Q: What does LDA on r²SCAN+rVV10 geometries give for a T-phase (P42/nmc) HfO2 (110) film with 4 layers of metal ions and vacuum on both sides (indices based on a 3.6 × 3.6 × 5.2 Å unit cell, F substituted for 2 O per 26 Å² on each face, 2 F per O removed) (remark: not checked against measurements; the film left that phase as it relaxed, and what it became depends on the search; the bare film was held to its symmetry)?
A: The ΔE per O → 2 F exchange vs. the bare slab (HF in, H2O out, negative if favorable) is -3.389 eV.